## monoclinic Y3Pd4Sn intermetallic in Pm, monoclinic
r2SCAN results
unscreened Drude plasma energy: 3.39 eV
smallest principal Drude plasma energy ħω_p: 2.73 eV
energy of the lowest-lying plasmon: 11.26 eV
localised surface plasmon Q factor (−ε1/ε2) for 633 nm light: 0.24
solar absorptance αs (opaque): 43 %
daylight transmittance of a 10 nm film: 34 %

## Gd2HfO5 in Cmcm
HSE06 results
computed minimum vertical gap between the valence and conduction bands: 5.59 eV
computed SOC-corrected band gap: 5.41 eV

## BaCu4TiO(PO4)4 in P4212
r2SCAN results
computed volume deformation potential of the minimum direct band gap: -1.27 eV
relative change in magnetic moment per unit volumetric strain, (dM/M)/(dV/V): -0.02
K: 79.0 GPa

## orthorhombic NiCu3 intermetallic in Cmmm, orthorhombic
r2SCAN results
volume-specific absorption cross-section σ_abs/V of a small sphere in H₂O (400–700 nm): 19 μm²/μm³
volume-specific absorption cross-section σ_abs/V of a small sphere in H₂O (700–1350 nm): 3.7 μm²/μm³

## rhombohedral yttrium iron boride Y3Fe7B2 in R-3m, rhombohedral
r2SCAN results
largest local spin moment inside an integration sphere: 2.64 Bohr magnetons

## trigonal rubidium lead manganese chloride RbPbMn2Cl8 in P-3, trigonal
r2SCAN+U+rVV10 results
principal EFG component Vzz at the Rb site: 1.42 ×10²¹ V/m²
asymmetry parameter of the electric field gradient at Rb: 0.00
Rb quadrupolar coupling magnitude: 4.60 MHz
highest ν_NQR(Rb): 2.30 MHz
principal EFG component Vzz at the Pb site: -5.17 ×10²¹ V/m²
asymmetry parameter of the electric field gradient at Pb: 0.00

## Ta2W3Mo in Cmmm
r2SCAN results
average QTAIM charge of Ta: 0.71 e
average QTAIM charge of W: -0.49 e
average QTAIM charge of Mo: 0.07 e

## orthorhombic Li3MnO2F2 in Cmmm, orthorhombic
r2SCAN+U shifted to the HSE06 gap results
refractive index na at 589 nm: 1.78
index of refraction along b at a wavelength of 589 nm: 1.57
refractive index at 589 nm for light polarized along c: 1.89

## orthorhombic lithium lanthanum rhodium oxide LiLa4RhO8 in Cmmm, orthorhombic
r2SCAN results
per-atom electron population of the occupied O(2p) states: 4.8
DOS-weighted average of E − E_VBM over occupied O 2p states: -2.44 eV

## orthorhombic sodium magnesium telluride Na2MgTe2 in Ibam, orthorhombic
r2SCAN+rVV10 results
per-atom electron population of the occupied Te(5s) states: 1.8
DOS-weighted average of E − E_VBM over occupied Te 5s states: -9.77 eV
per-atom electron population of the occupied Te(5p) states: 5.3
DOS-weighted average of E − E_VBM over occupied Te 5p states: -1.23 eV

## monoclinic Al(SH)Se in Cm, monoclinic
r2SCAN+rVV10 results
electron band mass: 0.43 m_e

## trigonal ordered Rb1.5Li0.5CrO4 in P-3m1, trigonal
r2SCAN results
in-plane (ab) hole effective mass: 7.3 m_e
hole effective mass along c: 4.8 m_e